electron-attachment-induced fragmentation of gaseous Si(SiCl3) into SiCl3⁻ and a neutral silicon atom
functional: B2GP-PLYP-D3(BJ)//ωB97X-D3(BJ)
remark: not checked against measurements
thermochemical threshold energy at 0 K: -0.16 eV

the gas-phase dissociative electron attachment e⁻ + HfCpMe → HfCp + CH3⁻
functional: B2GP-PLYP-D3(BJ)//ωB97X-D3(BJ)
remark: not checked against measurements; spin-contaminated
thermochemical threshold energy at 0 K: 3.13 eV

I⁺ fragment ion production via e⁻ + SiH2ClI → SiH2Cl + I⁺ + 2e⁻ in the gas phase
functional: r2SCAN-D4//ωB97X-D3(BJ)
remark: not checked against measurements
thermochemical threshold energy at 0 K: 13.45 eV

gas-phase dissociative electron attachment e⁻ + HfCpH → HfCp⁻ + H
functional: PBE0-D3(BJ)//ωB97X-D3(BJ)
remark: not checked against measurements; a ground state's spin is unsure; a structure keeps a stray imaginary mode
thermochemical threshold energy at 0 K: 2.52 eV

gas-phase dissociative ionization e⁻ + SnH3(tBu) → SnH2(tBu) + H⁺ + 2 e⁻
functional: B2GP-PLYP-D3(BJ)//ωB97X-D3(BJ)
remark: not checked against measurements
thermochemical threshold energy at 0 K: 16.70 eV

gas-phase dissociative ionization e⁻ + AlMe(hfac) → Al(hfac)⁺ + CH3 + 2 e⁻, hfac: hexafluoroacetylacetonato
functional: B2GP-PLYP-D3(BJ)//ωB97X-D3(BJ)
remark: not checked against measurements
thermochemical threshold energy at 0 K: 10.66 eV

gas-phase dissociative ionization e⁻ + CoCp(N2) → Co(N2) + Cp⁺ + 2 e⁻
functional: r2SCAN-D4//ωB97X-D3(BJ)
remark: not checked against measurements; a ground state's spin is unsure
thermochemical threshold energy at 0 K: 12.01 eV

gas-phase dissociative electron attachment e⁻ + Ru(EtCp)(dmpd) → Ru(dmpd)⁻ + EtCp, dmpd: 2,4-dimethylpentadienyl
functional: r2SCAN-D4//ωB97X-D3(BJ)
remark: not checked against measurements
thermochemical threshold energy at 0 K: 4.49 eV

reaction CHBrI(g) + e⁻ → CBrI⁻(g) + H(g)
functional: CCSD(T)//ωB97X-D3(BJ)
remark: not checked against measurements
thermochemical threshold energy at 0 K: 1.67 eV

fragmentation of gaseous AsH2(NH2) into AsH2 and NH2⁻ upon electron capture
functional: CCSD(T)//ωB97X-D3(BJ)
remark: not checked against measurements
thermochemical threshold energy at 0 K: 1.96 eV

electron-induced breakup of a free IrS3 molecule into structurally rearranged IrS2⁺, a neutral sulfur atom and 2 outgoing electrons
functional: B2GP-PLYP-D3(BJ)//ωB97X-D3(BJ)
remark: not checked against measurements; a ground state's spin is unsure
thermochemical threshold energy at 0 K: 13.12 eV

the gas-phase dissociative electron attachment e⁻ + SiFBrI → SiFI⁻ + Br
functional: ωB97M-V//ωB97X-D3(BJ)
remark: not checked against measurements
thermochemical threshold energy at 0 K: 0.88 eV

the gas-phase dissociative electron attachment e⁻ + WH2Cl3 → WHCl3 + H⁻
functional: r2SCAN-D4//ωB97X-D3(BJ)
remark: not checked against measurements; a structure keeps a stray imaginary mode
thermochemical threshold energy at 0 K: 1.54 eV

gas-phase dissociative ionization e⁻ + ScCl3(NCMe) → ScCl2(NCMe)⁺ + Cl + 2 e⁻, NCMe: acetonitrile
functional: B2GP-PLYP-D3(BJ)//ωB97X-D3(BJ)
remark: not checked against measurements
thermochemical threshold energy at 0 K: 11.08 eV

the gas-phase dissociative ionization e⁻ + BCl2(OMe) → BCl(OMe)⁺ + Cl + 2 e⁻
functional: B2GP-PLYP-D3(BJ)//ωB97X-D3(BJ)
remark: not checked against measurements
thermochemical threshold energy at 0 K: 11.58 eV

gas-phase dissociative electron attachment e⁻ + BH2(OiPr) → BH(OiPr) + H⁻
functional: B2GP-PLYP-D3(BJ)//ωB97X-D3(BJ)
remark: not checked against measurements
thermochemical threshold energy at 0 K: 3.84 eV

gas-phase dissociative electron attachment e⁻ + WCp(NO) → W(NO) + Cp⁻
functional: ωB97M-V//ωB97X-D3(BJ)
remark: not checked against measurements; a ground state's spin is unsure; spin-contaminated
thermochemical threshold energy at 0 K: 2.57 eV

reaction POF(g) + e⁻ → PO⁺(g) + F(g) + 2e⁻
functional: B2GP-PLYP-D3(BJ)//ωB97X-D3(BJ)
remark: not checked against measurements
thermochemical threshold energy at 0 K: 13.90 eV

gas-phase dissociative ionization e⁻ + AlMe(OSiH3) → AlMe⁺ + SiH3O + 2 e⁻
functional: CCSD(T)//ωB97X-D3(BJ)
remark: not checked against measurements
thermochemical threshold energy at 0 K: 12.14 eV

Br⁺ fragment ion production via e⁻ + SeOBr2 → SeOBr + Br⁺ + 2e⁻ in the gas phase
functional: ωB97M-V//ωB97X-D3(BJ)
remark: not checked against measurements
thermochemical threshold energy at 0 K: 13.24 eV

the gas-phase ion-pair formation e⁻ + MoF2Cl2 → MoFCl2⁺ + F⁻ + e⁻
functional: B2GP-PLYP-D3(BJ)//ωB97X-D3(BJ)
remark: not checked against measurements
thermochemical threshold energy at 0 K: 10.27 eV

the gas-phase dissociative ionization e⁻ + ZrMe(OMe) → ZrMe + OCH3⁺ (rearranged) + 2 e⁻
functional: B2GP-PLYP-D3(BJ)//ωB97X-D3(BJ)
remark: not checked against measurements; a ground state's spin is unsure; spin-contaminated
thermochemical threshold energy at 0 K: 12.27 eV

reaction MnO3Cl(g) + e⁻ → MnO2Cl⁻(g) + O(g)
functional: r2SCAN-D4//ωB97X-D3(BJ)
remark: not checked against measurements; the double hybrid and the other functionals disagree; a ground state's spin is unsure
thermochemical threshold energy at 0 K: 0.83 eV

the gas-phase dissociative electron attachment e⁻ + NbO(OMe) → NbO + OCH3⁻
functional: r2SCAN-D4//ωB97X-D3(BJ)
remark: not checked against measurements
thermochemical threshold energy at 0 K: 2.69 eV

gas-phase dissociative ionization e⁻ + SiH3(StBu) → SiH3 + StBu⁺ (rearranged) + 2 e⁻
functional: B2GP-PLYP-D3(BJ)//ωB97X-D3(BJ)
remark: not checked against measurements
thermochemical threshold energy at 0 K: 9.91 eV

the gas-phase dissociative electron attachment e⁻ + SbBr3 → SbBr2⁻ + Br
functional: B2GP-PLYP-D3(BJ)//ωB97X-D3(BJ)
remark: not checked against measurements; a ground state's spin is unsure
thermochemical threshold energy at 0 K: 0.79 eV

EI fragmentation of gaseous Rh(OAc) to Rh⁺ (Rh(OAc) + e⁻ → Rh⁺ + OAc + 2e⁻)
functional: r2SCAN-D4//ωB97X-D3(BJ)
remark: not checked against measurements; an atom's spin-orbit lowering may be too small
thermochemical threshold energy at 0 K: 11.04 eV

gas-phase dissociative ionization e⁻ + W(iPr)F5 → W(iPr)F4 + F⁺ + 2 e⁻
functional: ωB97M-V//ωB97X-D3(BJ)
remark: not checked against measurements
thermochemical threshold energy at 0 K: 21.64 eV

the gas-phase ion-pair formation e⁻ + ZnCl(OSiH3) → Zn(OSiH3)⁺ + Cl⁻ + e⁻
functional: CCSD(T)//ωB97X-D3(BJ)
remark: not checked against measurements
thermochemical threshold energy at 0 K: 9.69 eV

InF2⁻ + OH channel of dissociative attachment to InF2(OH) in the gas phase
functional: B2GP-PLYP-D3(BJ)//ωB97X-D3(BJ)
remark: not checked against measurements
thermochemical threshold energy at 0 K: 0.17 eV

gas-phase dissociative electron attachment e⁻ + InMe3(PMe3) → InMe3⁻ + PMe3
functional: B2GP-PLYP-D3(BJ)//ωB97X-D3(BJ)
remark: not checked against measurements
thermochemical threshold energy at 0 K: 0.61 eV

gas-phase dissociative electron attachment e⁻ + LaCp → La⁻ + Cp
functional: PBE0-D3(BJ)//ωB97X-D3(BJ)
remark: not checked against measurements; a ground state's spin is unsure; an atom's spin-orbit lowering may be too small
thermochemical threshold energy at 0 K: 3.69 eV